Computed values

With HSE06, we obtain for Ir on C's site in C (Fd-3m) (charge 0, spin 1/2, about C3v symmetry, nucleus: C with 4 C at 1.52 to 1.55 Å, 4.01 Å from the atom with the most spin, mean of 3 alike) an isotropic ¹³C hyperfine coupling a of 15.6 MHz, an axial ¹³C hyperfine coupling b (A∥ = a + 2b) of 1.41 MHz, a net spin on the atom (in its Voronoi cell) of 0.011 electrons, a net s spin on the atom (in its PAW sphere) of 0.002 electrons and a net p spin on the atom (in its PAW sphere) of 0.006 electrons.

With PBEsol on HSE06 geometries, we obtain for the complex formed by a carbon-on-silicon antisite defect and a vanadium atom occupying a silicon lattice site in 4H-SiC (P63mc) (4H polytype, charge 0, spin 1/2, on the quasi-cubic site of Si and the quasi-cubic site of Si, about C1 symmetry, nucleus: C with 4 C at 1.62 to 1.67 Å, part of the defect, 3.07 Å from the atom with the most spin) an isotropic ¹³C hyperfine coupling a of 44.0 MHz, an axial ¹³C hyperfine coupling b (A∥ = a + 2b) of 1.87 MHz and a net spin on the atom (in its Voronoi cell) of 0.019 electrons.